Relaxed structures from a DFT study of Mo on Si's site at the 90° Shockley partial in Si (Fd-3m)

They can include metastable forms and reference structures, such as a clean host or a free molecule. Learned potentials proposed many of the starting structures, and made any amorphous part.

The defect in the dipole's cell (MoSi575), relaxed in r2SCAN:
576
Lattice="18.8602 -18.9094 0.0129 21.0645 18.9094 -0.0214 0 0 15.3992" pbc="T T T"
Si 19.641 -16.149 0.015
Si 21.829 -15.345 0.019
Si 15.067 -13.003 0.009
Si 21.739 -12.988 0.015
Si 17.289 -12.207 0.014
Si 23.924 -12.157 0.017
Si 10.545 -9.881 0.009
Si 17.258 -9.842 0.012
Si 23.9 -9.816 0.015
Si 19.484 -9.057 0.014
Si 19.512 -6.698 0.016
Si 26.125 -6.697 0.021
Si 8.261 -5.885 0.007
Si 15.066 -5.899 0.006
Si 21.739 -5.911 0.017
Si 21.81 -3.555 0.031
Si 34.854 -3.638 0.018
Si 15.163 -3.531 0.006
Si 3.685 -2.755 0.017
Si 17.436 -2.758 0.008
Si 24.032 -2.764 0.042
Si 17.733 -0.409 0.011
Si 1.083 0.398 0.026
Si 20.256 2.746 0.002
Si 34.01 2.696 0.003
Si 7.34 2.799 0.002
Si 13.74 2.902 0.019
Si 29.329 3.375 0.004
Si 22.507 3.54 -0.004
Si 36.22 3.542 -0.003
Si 15.951 3.606 0.007
Si 29.359 5.789 -0.001
Si 16.015 5.94 0.012
Si 22.617 5.898 -0.003
Si 31.602 6.622 -0.012
Si 18.225 6.71 0.002
Si 24.862 6.672 -0.006
Si 24.895 9.04 -0.004
Si 11.637 9.092 -0.008
Si 18.251 9.056 0.007
Si 13.855 9.816 0.038
Si 20.459 9.849 -0.004
Si 27.131 9.822 0.006
Si 20.428 12.204 -0.003
Si 27.106 12.199 -0.003
Si 16.034 12.936 -0.001
Si 22.636 12.997 -0.009
Si 22.543 15.356 -0.01
Si 18.139 16.137 0.002
Si 28.35 -5.965 0.055
Si 3.351 -0.395 0.078
Si 7.63 0.434 0.071
Si 13.843 12.144 0.078
Si 30.615 -2.858 0.19
Si 28.426 -3.634 0.258
Si 13.344 0.619 0.264
Si 31.13 -0.614 0.644
Si 11.131 0.623 1.256
Si 33.336 -0.607 1.652
Si 11.718 -3.425 1.806
Si 23.311 0.38 1.85
Si 10.575 2.876 1.762
Si 16.322 -16.148 1.936
Si 18.523 -15.346 1.941
Si 18.421 -12.989 1.937
Si 25.024 -12.955 1.928
Si 13.893 -12.261 1.933
Si 20.629 -12.198 1.938
Si 13.89 -9.868 1.927
Si 20.596 -9.842 1.937
Si 27.187 -9.815 1.92
Si 9.43 -9.052 1.935
Si 16.13 -9.066 1.939
Si 29.409 -9.101 1.948
Si 22.805 -9.043 1.942
Si 16.162 -6.689 1.943
Si 22.829 -6.694 1.943
Si 9.435 -6.644 1.926
Si 18.409 -5.911 1.942
Si 25.046 -5.915 1.945
Si 11.686 -5.827 1.868
Si 4.84 -3.534 1.945
Si 18.501 -3.547 1.949
Si 33.76 -2.893 1.939
Si 14.053 -2.699 1.91
Si 21.037 -0.404 1.907
Si 27.602 -0.449 1.852
Si 37.704 0.401 1.905
Si 23.619 2.728 1.903
Si 4.076 2.763 1.934
Si 16.963 2.754 1.935
Si 25.925 3.438 1.865
Si 32.728 3.375 1.92
Si 19.189 3.546 1.928
Si 6.226 3.612 1.907
Si 12.707 3.742 1.922
Si 25.994 5.832 1.889
Si 32.717 5.791 1.913
Si 19.296 5.901 1.926
Si 12.729 6.052 1.934
Si 28.252 6.604 1.938
Si 14.95 6.736 1.94
Si 21.52 6.697 1.919
Si 8.342 6.773 1.869
Si 28.269 9.011 1.925
Si 21.558 9.057 1.922
Si 17.157 9.845 1.934
Si 23.782 9.849 1.914
Si 17.127 12.187 1.937
Si 23.76 12.213 1.917
Si 19.318 12.988 1.925
Si 25.984 13.008 1.921
Si 19.233 15.338 1.925
Si 21.413 16.146 1.919
Si 21.08 18.502 1.92
Si 29.406 -6.785 1.97
Si 31.6 -6.02 2.034
Si 25.13 -3.567 1.952
Si 20.746 -2.753 1.95
Si 7.061 -2.703 1.954
Si 14.523 -0.369 2.01
Si 4.48 0.416 1.999
Si 16.741 0.401 1.958
Si 30.377 2.63 2.009
Si 14.959 9.061 1.957
Si 31.591 -3.697 2.117
Si 27.342 -2.788 2.104
Si 6.794 -0.336 2.106
Si 29.797 0.326 2.302
Si 11.23 -0.337 3.463
Si 34.254 0.334 3.669
Si 26.499 0.369 3.739
Si 9.467 3.69 3.699
Si 12.775 -9.035 3.844
Si 12.791 -6.634 3.824
Si 10.659 -2.646 3.753
Si 24.283 -0.406 3.814
Si 36.567 -0.418 3.778
Si 1.102 0.405 3.841
Si 20.269 2.748 3.847
Si 33.985 2.699 3.82
Si 13.679 2.794 3.831
Si 22.521 3.539 3.828
Si 36.209 3.53 3.83
Si 22.629 5.902 3.834
Si 9.449 6.015 3.773
Si 31.606 6.627 3.846
Si 24.877 6.677 3.809
Si 24.913 9.055 3.825
Si 20.45 9.836 3.849
Si 27.154 9.851 3.842
Si 20.422 12.192 3.848
Si 27.15 12.246 3.839
Si 22.627 12.986 3.842
Si 22.534 15.343 3.84
Si 18.117 16.146 3.841
Si 19.647 -16.145 3.866
Si 21.832 -15.34 3.87
Si 15.063 -13.014 3.854
Si 21.734 -12.99 3.865
Si 17.287 -12.215 3.86
Si 23.926 -12.191 3.863
Si 10.547 -9.877 3.857
Si 17.261 -9.85 3.86
Si 23.89 -9.848 3.864
Si 19.487 -9.061 3.862
Si 26.089 -9.067 3.853
Si 19.518 -6.701 3.862
Si 26.091 -6.741 3.871
Si 28.307 -6.045 3.89
Si 15.052 -5.871 3.866
Si 21.742 -5.905 3.866
Si 8.324 -5.807 3.86
Si 21.841 -3.551 3.864
Si 34.826 -3.611 3.889
Si 15.119 -3.492 3.874
Si 8.312 -3.389 3.852
Si 3.666 -2.765 3.863
Si 24.067 -2.759 3.867
Si 17.411 -2.743 3.874
Si 3.336 -0.405 3.868
Si 17.715 -0.393 3.919
Si 13.425 0.434 3.902
Si 19.985 0.397 3.864
Si 26.978 2.694 3.852
Si 7.294 2.898 3.859
Si 15.9 3.551 3.857
Si 29.354 5.811 3.901
Si 15.993 5.901 3.861
Si 18.208 6.686 3.851
Si 11.642 6.778 3.864
Si 18.242 9.036 3.853
Si 11.639 9.097 3.883
Si 13.86 9.812 3.887
Si 13.847 12.134 3.923
Si 16.025 12.955 3.868
Si 28.334 -3.744 3.974
Si 30.469 -2.876 4.043
Si 29.319 3.411 3.958
Si 7.703 0.607 4.124
Si 29.902 -0.622 4.513
Si 9.906 0.613 5.127
Si 27.683 -0.607 5.488
Si 10.443 2.858 5.633
Si 11.707 -3.433 5.74
Si 33.416 -0.433 5.703
Si 37.697 0.395 5.699
Si 25.859 3.56 5.738
Si 8.356 6.757 5.724
Si 21.104 18.51 5.739
Si 16.3 -16.155 5.781
Si 18.508 -15.356 5.79
Si 18.413 -12.997 5.789
Si 25.023 -12.938 5.802
Si 13.939 -12.21 5.779
Si 20.622 -12.205 5.791
Si 13.915 -9.833 5.768
Si 20.589 -9.849 5.79
Si 27.194 -9.819 5.776
Si 9.43 -9.05 5.783
Si 22.797 -9.054 5.788
Si 29.399 -9.054 5.819
Si 16.15 -9.048 5.782
Si 16.18 -6.681 5.78
Si 22.819 -6.708 5.792
Si 29.393 -6.732 5.842
Si 9.435 -6.648 5.782
Si 18.425 -5.905 5.786
Si 25.03 -5.934 5.795
Si 11.68 -5.832 5.762
Si 4.825 -3.553 5.778
Si 25.092 -3.598 5.799
Si 18.528 -3.546 5.784
Si 33.711 -2.795 5.791
Si 7.032 -2.707 5.77
Si 14.012 -2.692 5.821
Si 20.778 -2.748 5.789
Si 21.053 -0.398 5.781
Si 4.318 0.41 5.82
Si 16.583 0.408 5.844
Si 23.286 0.412 5.755
Si 16.952 2.749 5.784
Si 4.08 2.775 5.783
Si 23.594 2.761 5.765
Si 19.188 3.538 5.771
Si 32.856 3.502 5.777
Si 6.235 3.636 5.803
Si 12.654 3.595 5.762
Si 12.698 5.942 5.779
Si 19.296 5.897 5.773
Si 25.964 5.915 5.75
Si 32.783 5.876 5.767
Si 14.917 6.689 5.787
Si 21.525 6.686 5.764
Si 28.228 6.662 5.794
Si 14.943 9.025 5.802
Si 21.56 9.046 5.768
Si 28.26 9.046 5.777
Si 17.149 9.813 5.779
Si 23.786 9.829 5.758
Si 17.129 12.155 5.776
Si 23.757 12.195 5.761
Si 19.314 12.986 5.771
Si 25.977 12.99 5.764
Si 19.233 15.343 5.761
Si 21.417 16.148 5.763
Si 31.603 -6.005 5.852
Si 31.586 -3.683 5.91
Si 27.3 -2.879 5.854
Si 6.527 -0.372 5.883
Si 14.26 -0.329 5.947
Si 30.632 2.672 5.871
Si 31.229 0.362 6.155
Si 9.813 -0.369 7.311
Si 26.741 0.415 7.444
Si 10.408 -2.679 7.597
Si 24.443 -0.39 7.616
Si 34.516 0.368 7.594
Si 27.01 2.747 7.616
Si 9.463 3.686 7.592
Si 19.642 -16.147 7.716
Si 21.83 -15.343 7.719
Si 15.072 -12.998 7.711
Si 21.741 -12.985 7.716
Si 17.294 -12.201 7.716
Si 23.925 -12.152 7.718
Si 10.55 -9.867 7.711
Si 17.265 -9.835 7.714
Si 23.904 -9.809 7.717
Si 12.785 -9.054 7.695
Si 19.491 -9.048 7.716
Si 26.11 -9.022 7.701
Si 12.814 -6.668 7.674
Si 19.525 -6.687 7.717
Si 26.133 -6.681 7.721
Si 8.261 -5.884 7.707
Si 15.069 -5.895 7.706
Si 21.754 -5.892 7.718
Si 34.841 -3.638 7.672
Si 8.187 -3.51 7.698
Si 15.165 -3.528 7.706
Si 21.858 -3.533 7.718
Si 3.686 -2.757 7.718
Si 17.438 -2.756 7.708
Si 24.093 -2.734 7.717
Si 17.733 -0.406 7.711
Si 36.727 -0.412 7.657
Si 1.083 0.398 7.727
Si 19.97 0.4 7.688
Si 20.256 2.749 7.701
Si 34.015 2.702 7.705
Si 7.34 2.798 7.704
Si 13.741 2.901 7.721
Si 29.331 3.432 7.726
Si 22.506 3.546 7.694
Si 36.225 3.547 7.699
Si 15.953 3.606 7.707
Si 29.362 5.827 7.707
Si 16.017 5.94 7.712
Si 22.616 5.904 7.695
Si 9.44 6.011 7.652
Si 31.609 6.641 7.69
Si 18.228 6.709 7.701
Si 24.859 6.686 7.687
Si 11.64 6.766 7.701
Si 24.893 9.049 7.692
Si 11.633 9.094 7.726
Si 18.253 9.055 7.706
Si 13.855 9.81 7.726
Si 20.461 9.847 7.695
Si 27.13 9.826 7.705
Si 20.429 12.202 7.695
Si 27.106 12.202 7.696
Si 16.029 12.937 7.691
Si 22.638 12.992 7.69
Si 22.544 15.352 7.69
Si 18.129 16.135 7.683
Si 28.341 -5.9 7.765
Si 28.361 -3.555 7.833
Si 3.35 -0.397 7.779
Si 7.629 0.433 7.772
Si 13.84 12.136 7.75
Si 30.587 -2.86 7.859
Si 13.345 0.618 7.965
Si 31.131 -0.619 8.337
Si 11.132 0.622 8.957
Si 33.333 -0.612 9.35
Si 11.719 -3.424 9.506
Si 27.549 -0.34 9.459
Si 23.309 0.396 9.546
Si 10.576 2.875 9.463
Si 16.326 -16.147 9.637
Si 18.527 -15.342 9.642
Si 18.426 -12.985 9.638
Si 25.028 -12.946 9.628
Si 13.894 -12.26 9.633
Si 20.634 -12.19 9.639
Si 13.892 -9.866 9.627
Si 20.606 -9.833 9.638
Si 27.192 -9.796 9.625
Si 16.131 -9.064 9.639
Si 9.432 -9.045 9.638
Si 22.815 -9.025 9.642
Si 16.165 -6.686 9.642
Si 22.852 -6.673 9.641
Si 9.436 -6.639 9.627
Si 18.413 -5.907 9.641
Si 25.069 -5.876 9.647
Si 11.687 -5.824 9.568
Si 4.838 -3.535 9.647
Si 18.516 -3.543 9.644
Si 25.179 -3.526 9.64
Si 33.796 -2.893 9.613
Si 14.054 -2.699 9.61
Si 20.767 -2.749 9.636
Si 21.039 -0.398 9.606
Si 37.709 0.401 9.61
Si 23.618 2.744 9.606
Si 4.079 2.767 9.634
Si 16.965 2.756 9.637
Si 32.727 3.374 9.62
Si 19.191 3.546 9.63
Si 25.908 3.507 9.584
Si 6.228 3.619 9.608
Si 12.709 3.74 9.626
Si 32.718 5.792 9.612
Si 19.298 5.901 9.627
Si 25.983 5.877 9.6
Si 12.732 6.049 9.641
Si 28.249 6.626 9.645
Si 14.951 6.739 9.638
Si 21.523 6.696 9.622
Si 8.344 6.788 9.572
Si 28.268 9.025 9.629
Si 21.559 9.056 9.624
Si 17.158 9.844 9.631
Si 23.784 9.844 9.62
Si 17.126 12.187 9.629
Si 23.76 12.209 9.62
Si 19.318 12.986 9.621
Si 25.983 13.007 9.623
Si 19.223 15.337 9.614
Si 21.406 16.144 9.614
Si 21.083 18.503 9.624
Si 29.394 -9.031 9.665
Si 29.363 -6.696 9.716
Si 31.6 -6.068 9.714
Si 31.656 -3.761 9.704
Si 7.06 -2.704 9.656
Si 14.525 -0.37 9.71
Si 4.481 0.419 9.699
Si 16.743 0.402 9.66
Si 30.377 2.623 9.712
Si 14.958 9.065 9.652
Si 27.372 -2.652 9.753
Si 6.793 -0.336 9.807
Si 29.763 0.323 9.957
Si 11.231 -0.338 11.163
Si 34.244 0.319 11.371
Si 26.491 0.419 11.385
Si 9.467 3.694 11.398
Si 12.774 -9.037 11.544
Si 12.791 -6.635 11.524
Si 24.076 -2.745 11.54
Si 10.659 -2.647 11.454
Si 24.288 -0.392 11.508
Si 36.564 -0.423 11.479
Si 1.106 0.409 11.543
Si 26.976 2.721 11.547
Si 33.984 2.687 11.517
Si 13.682 2.789 11.53
Si 22.521 3.538 11.535
Si 36.206 3.524 11.529
Si 22.629 5.902 11.541
Si 9.45 6.019 11.47
Si 31.605 6.624 11.545
Si 24.877 6.676 11.534
Si 24.912 9.054 11.54
Si 20.449 9.837 11.55
Si 27.152 9.854 11.548
Si 20.419 12.193 11.548
Si 27.149 12.248 11.543
Si 22.626 12.985 11.543
Si 22.527 15.341 11.539
Si 18.12 16.143 11.537
Si 19.653 -16.139 11.566
Si 21.84 -15.329 11.569
Si 15.061 -13.019 11.553
Si 21.746 -12.974 11.564
Si 17.285 -12.216 11.56
Si 23.94 -12.163 11.561
Si 10.547 -9.879 11.557
Si 17.261 -9.851 11.559
Si 23.919 -9.81 11.561
Si 19.487 -9.06 11.56
Si 26.122 -8.996 11.552
Si 19.522 -6.7 11.56
Si 26.179 -6.647 11.56
Si 15.052 -5.871 11.564
Si 21.747 -5.901 11.56
Si 8.324 -5.806 11.561
Si 28.333 -5.666 11.583
Si 34.833 -3.622 11.58
Si 15.124 -3.493 11.571
Si 21.849 -3.545 11.559
Si 8.312 -3.389 11.553
Si 3.661 -2.764 11.562
Si 17.417 -2.743 11.568
Si 3.337 -0.403 11.568
Si 17.718 -0.394 11.62
Si 13.427 0.431 11.602
Si 19.989 0.396 11.566
Si 20.27 2.747 11.55
Si 7.295 2.9 11.558
Si 15.9 3.555 11.557
Si 29.354 5.812 11.598
Si 15.993 5.906 11.562
Si 18.209 6.688 11.551
Si 11.639 6.793 11.561
Si 18.241 9.038 11.552
Si 11.633 9.115 11.576
Si 13.859 9.813 11.587
Si 13.853 12.133 11.619
Si 16.03 12.948 11.565
Si 30.74 -3.044 11.735
Si 29.317 3.411 11.652
Si 7.704 0.609 11.823
Mo 28.404 -3.161 11.881
Si 29.838 -0.82 12.082
Si 9.907 0.614 12.825
Si 27.642 -0.804 12.991
Si 10.444 2.858 13.33
Si 11.708 -3.435 13.438
Si 33.384 -0.455 13.399
Si 37.695 0.392 13.398
Si 8.36 6.77 13.418
Si 21.104 18.511 13.438
Si 16.299 -16.159 13.479
Si 18.507 -15.358 13.488
Si 18.412 -13 13.487
Si 25.028 -12.93 13.498
Si 13.927 -12.226 13.477
Si 20.621 -12.209 13.489
Si 20.585 -9.855 13.488
Si 13.908 -9.845 13.467
Si 27.204 -9.803 13.465
Si 9.429 -9.055 13.484
Si 16.144 -9.056 13.481
Si 22.793 -9.064 13.484
Si 29.396 -9.002 13.497
Si 9.434 -6.651 13.482
Si 16.176 -6.687 13.479
Si 22.807 -6.723 13.487
Si 29.374 -6.662 13.47
Si 25.024 -5.976 13.482
Si 18.422 -5.91 13.483
Si 11.68 -5.834 13.462
Si 24.966 -3.65 13.505
Si 4.823 -3.552 13.478
Si 18.525 -3.55 13.482
Si 20.774 -2.753 13.485
Si 33.781 -2.795 13.514
Si 7.03 -2.707 13.469
Si 14.014 -2.694 13.519
Si 21.056 -0.404 13.484
Si 4.32 0.413 13.519
Si 16.584 0.407 13.544
Si 23.294 0.399 13.459
Si 30.615 2.597 13.537
Si 16.952 2.749 13.484
Si 23.596 2.748 13.47
Si 4.083 2.78 13.482
Si 19.187 3.539 13.473
Si 25.871 3.512 13.463
Si 32.837 3.465 13.47
Si 6.238 3.642 13.501
Si 12.655 3.594 13.457
Si 32.769 5.848 13.465
Si 12.699 5.941 13.467
Si 19.295 5.897 13.475
Si 25.973 5.881 13.472
Si 14.916 6.695 13.487
Si 21.523 6.686 13.468
Si 28.229 6.65 13.496
Si 14.941 9.033 13.507
Si 21.558 9.047 13.471
Si 28.259 9.039 13.479
Si 17.148 9.815 13.479
Si 23.784 9.831 13.466
Si 17.129 12.156 13.478
Si 23.755 12.197 13.465
Si 19.313 12.986 13.472
Si 25.976 12.992 13.466
Si 19.226 15.343 13.467
Si 21.411 16.149 13.463
Si 31.612 -6.036 13.566
Si 6.528 -0.371 13.582
Si 14.261 -0.331 13.647
Si 31.69 -3.725 13.708
Si 27.158 -3.034 13.843
Si 31.138 0.242 13.789
Si 9.813 -0.369 15.009
Si 26.783 0.177 15.138
Si 10.408 -2.679 15.295
Si 24.433 -0.439 15.322
Si 34.498 0.362 15.28
Si 27.032 2.589 15.304
Si 9.464 3.687 15.288
Si 9.441 6.011 15.344
Si 12.78 -9.062 15.393
Si 26.109 -9.036 15.395
Si 12.811 -6.674 15.373
Si 8.187 -3.51 15.396
Si 36.716 -0.413 15.352
Si 19.971 0.397 15.389
Si 11.642 6.764 15.383
